crystal  symmetry  theory  result
LiGeTaO5  C2/c  r2SCAN meta-GGA  nearest-neighbour Ge–O distance 1.75 Å; nearest-neighbour Li–O distance 1.95 Å; nearest-neighbour Ta–O distance 1.95 Å
LuPtIn  P-62m  r2SCAN meta-GGA  nearest-neighbour Pt–In distance 2.74 Å; nearest-neighbour Lu–Pt distance 2.97 Å
Mg12In6Ga  R-3  r2SCAN meta-GGA  nearest-neighbour Mg–Ga distance 2.96 Å; nearest-neighbour Mg–In distance 2.97 Å
SrAg2AuBr8  P2/m  r²SCAN+rVV10  nearest-neighbour Au–Br distance 2.49 Å; nearest-neighbour Ag–Br distance 2.65 Å; nearest-neighbour Sr–Br distance 2.99 Å